transition-state theory on optB88-vdW//r2SCAN+rVV10 run on SiOCH, modeled as methylated amorphous SiO2 with 2.8 Si-CH3 and 1.4 OH per nm², tetrakis(dimethylamido)hafnium adsorbed on a full inhibitor layer of bis(dimethylamino)dimethylsilane (bound by SiMe2(NMe2)2 + H* → SiC4H12N* + C2H7N; 0.7 per nm²), lateral cell area 1.45 nm², under 10 Pa of gas (remark: not checked against measurements; one patch of a glass that a learned potential made; the slab may have a lower form; with estimated vibrations) finished: log₁₀ of the equilibrium fractional surface coverage of the undissociated molecule at 250 °C, reactions excluded = -5.2
transition-state theory on optB88-vdW//r2SCAN+rVV10 run on bare Mo(110), Mo(CO)6 adsorbed on a full inhibitor layer of (dimethylamino)trimethylsilane (bound by SiMe3(NMe2) → SiC5H14N* + ½ H2; 2.0 per nm²), less one molecule per cell,, 1.54 nm² cell, gas at 10 Pa (remark: not checked against measurements; the adsorbed molecule has taken so much charge that it has all but reacted; with estimated vibrations) finished: log₁₀ of the equilibrium fractional surface coverage of the undissociated molecule at 250 °C, reactions excluded = 0.0
transition-state theory on optB88-vdW//r2SCAN+rVV10 run on β-Si3N4(0001) with 6.0 OH/nm² and 6.0 NH/nm², bis(cyclopentadienyl)ruthenium adsorbed, lateral cell area 1.50 nm², under 10 Pa of gas (remark: not checked against measurements; the slab has a lower form) finished: log₁₀ of the equilibrium fractional surface coverage of the undissociated molecule at 250 °C, reactions excluded = -6.4
transition-state theory on optB88-vdW//r2SCAN+rVV10 run on clean C54-TiSi2(001) surface, trimethoxy(propyl)silane adsorbed, lateral cell area 1.57 nm², under 10 Pa of gas (remark: not checked against measurements; a lower, reacted state exists; includes a rearrangement of the surface; the slab has a lower form) finished: log₁₀ of the equilibrium fractional surface coverage of the undissociated molecule at 250 °C, reactions excluded = 0.0
transition-state theory on rev-vdW-DF2//r2SCAN+rVV10 run on amorphous Al2O3 with 7.2 OH per nm², MoO2Cl2 adsorbed on a full inhibitor layer of butyltrihydroxysilane (bound by Si(nBu)(OH)3 + OH* → SiC4H11O3* + H2O; 3.6 per nm²), less one molecule per cell,, 1.11 nm² cell, gas at 10 Pa (remark: not checked against measurements; one patch of a glass that a learned potential made; the reference layer relaxed to a lower form; the slab has a lower form; with estimated vibrations) finished: log₁₀ of the equilibrium fractional surface coverage of the undissociated molecule at 400 °C, reactions excluded = -8.0
transition-state theory on r2SCAN+rVV10 run on bare TiN(100), bis(ethylcyclopentadienyl)ruthenium adsorbed on a full inhibitor layer of 1-hexyne (bound by BuCCH → C6H9* + ½ H2; 5.6 per nm²), less one molecule per cell,, 1.78 nm² cell, gas at 10 Pa (remark: not checked against measurements; its electronic state is in doubt; with estimated vibrations) finished: log₁₀ of the equilibrium fractional surface coverage of the undissociated molecule at 250 °C, reactions excluded = -8.4
transition-state theory on r2SCAN+rVV10 run on clean W(110) surface, HfI4 adsorbed on a full inhibitor layer of ethanol (bound by EtOH → C2H5O* + ½ H2; 6.7 per nm²), lateral cell area 1.48 nm², under 10 Pa of gas (remark: not checked against measurements; with estimated vibrations) finished: log₁₀ of the equilibrium fractional surface coverage of the undissociated molecule at 250 °C, reactions excluded = -9.0
transition-state theory on r2SCAN+rVV10 run on amorphous TiO2 film surface with an areal OH density of 4.1/nm², MoCl5 adsorbed on a full inhibitor layer of ethanol (bound by EtOH + OH* → C2H5O* + H2O; 4.1 per nm²), less one molecule per cell,, lateral cell area 1.46 nm², under 10 Pa of gas (remark: not checked against measurements; one patch of a glass that a learned potential made; with estimated vibrations) finished: log₁₀ of the equilibrium fractional surface coverage of the undissociated molecule at 400 °C, reactions excluded = -3.7
transition-state theory on rev-vdW-DF2//r2SCAN+rVV10 run on (0001) surface of wurtzite CoO bearing 5.7 bridging OH groups per square nanometre, representing cobalt native oxide, bis(ethylcyclopentadienyl)ruthenium adsorbed on a full inhibitor layer of aniline (bound by aniline + OH* → C6H6N* + H2O; 3.6 per nm²), less one molecule per cell,, lateral cell area 1.40 nm², under 10 Pa of gas (remark: not checked against measurements; the reference layer relaxed to a lower form; this method nearly closes the oxide's gap; with estimated vibrations) finished: log₁₀ of the equilibrium fractional surface coverage of the undissociated molecule at 250 °C, reactions excluded = -5.5
transition-state theory on rev-vdW-DF2//r2SCAN+rVV10 run on hydroxylated monoclinic ZrO2(-111), with 4.5 bridging OH per nm², carrying the product of O-H* + MoO2Cl2 → O-MoO2Cl* + HCl, H2 adsorbed, 1.33 nm² cell, gas at 10 Pa (remark: not checked against measurements; the precursor's own reaction is doubtful) finished: log₁₀ of the equilibrium fractional surface coverage of the undissociated molecule at 250 °C, reactions excluded = -8.3
transition-state theory on rev-vdW-DF2//r2SCAN+rVV10 run on amorphous HfO2 film surface with an areal OH density of 6.7/nm², HfCl4 adsorbed on a full inhibitor layer of bis(dimethylamino)dimethylsilane (bound by SiMe2(NMe2)2 + H* → SiC4H12N* + C2H7N; 1.7 per nm²), less one molecule per cell,, lateral cell area 1.19 nm², under 10 Pa of gas (remark: not checked against measurements; one patch of a glass that a learned potential made; with estimated vibrations) finished: log₁₀ of the equilibrium fractional surface coverage of the undissociated molecule at 250 °C, reactions excluded = 0.0
transition-state theory on HSE06-D3(BJ)//r2SCAN+rVV10 run on amorphous Ta2O5 film surface with an areal OH density of 4.7/nm², tricarbonyl(trimethylenemethane)ruthenium adsorbed on a full inhibitor layer of ethanol (bound by EtOH + OH* → C2H5O* + H2O; 4.7 per nm²), lateral cell area 1.27 nm², under 10 Pa of gas (remark: not checked against measurements; one patch of a glass that a learned potential made; the slab has a lower form; with estimated vibrations) finished: log₁₀ of the equilibrium fractional surface coverage of the undissociated molecule at 250 °C, reactions excluded = -9.2
transition-state theory on rev-vdW-DF2//r2SCAN+rVV10 run on clean Co(0001) surface, H2O adsorbed on a full inhibitor layer of aniline (bound by aniline → C6H6N* + ½ H2; 2.0 per nm²), lateral cell area 1.47 nm², under 10 Pa of gas (remark: r2SCAN+rVV10 missed its lab check on layers' densities and losses; includes a rearrangement of the surface) finished: log₁₀ of the equilibrium fractional surface coverage of the undissociated molecule at 250 °C, reactions excluded = -7.2
transition-state theory on HSE06-D3(BJ)//r2SCAN+rVV10 run on Cu2O(100) with 5.6 bridging OH per nm² (a model of copper's native oxide), HfCl4 adsorbed on a full inhibitor layer of (dimethylamino)trimethylsilane (bound by SiMe3(NMe2) + H* → SiC3H9* + C2H7N; 2.8 per nm²), less one molecule per cell,, 1.43 nm² cell, gas at 10 Pa (remark: not checked against measurements; with estimated vibrations) finished: log₁₀ of the equilibrium fractional surface coverage of the undissociated molecule at 250 °C, reactions excluded = 0.0
transition-state theory on r2SCAN+rVV10 run on bare TiC(100), MoF6 adsorbed, 1.21 nm² cell, gas at 10 Pa (remark: not checked against measurements) finished: log₁₀ of the equilibrium fractional surface coverage of the undissociated molecule at 250 °C, reactions excluded = 0.0
transition-state theory on r2SCAN+rVV10 run on clean Ru(0001) surface, (ethylcyclopentadienyl)(pyrrolyl)ruthenium adsorbed on a full inhibitor layer of bis(dimethylamino)dimethylsilane (bound by SiMe2(NMe2)2 → SiC6H17N2* + ½ H2; 1.9 per nm²), lateral cell area 1.57 nm², under 10 Pa of gas (remark: not checked against measurements; it binds more strongly between the inhibitors; rates may be too high at low temperature; with estimated vibrations) finished: log₁₀ of the equilibrium fractional surface coverage of the undissociated molecule at 250 °C, reactions excluded = -7.5
transition-state theory on r2SCAN+rVV10 run on bare Cu(111), tricarbonyl(trimethylenemethane)ruthenium adsorbed on a full inhibitor layer of acetylacetone (enol) (bound by Hacac → C5H7O2* + ½ H2; 2.7 per nm²), 1.48 nm² cell, gas at 10 Pa (remark: not checked against measurements; it binds more strongly between the inhibitors; rates may be too high at low temperature; with estimated vibrations) finished: log₁₀ of the equilibrium fractional surface coverage of the undissociated molecule at 250 °C, reactions excluded = -10.6